Crystal & Symmetry & Functional & Energy above hull [meV/atom] & Density [g/cm³] \\
\hline
Rb3CeBr6 & P21/c & r2SCAN+U & 18 & 3.54 \\